| Crystal | Symmetry | Theory | Theoretical electronic band gap [eV] |
|---|---|---|---|
| KScTe2 | R-3m | HSE06 hybrid DFT | 1.6 |
| LuAgS2 | Pnma | HSE06 hybrid DFT | 3.1 |